Calculations on RuAsS [P21/c] (on the lattice of FeAsS) with DFT (PBEsol) yield a mean nearest-neighbour distance of 2.220 Å and a ⟨dNN⟩ (Ru site, 7-fold coordination) of 2.341 Å.